Computed values

formula  case  method  remark  shortest interfacial B-O bond, adsorbate B to substrate O [Å]
BCl₃ adsorbed on the Pt(111)(2×2)-O surface with O in fcc hollows at 1/4 ML  coverage 0.94 per nm², intact  rev-vdW-DF2  partly dissociated, with a bond stretched by over 18%; a bond of the surface opens  1.34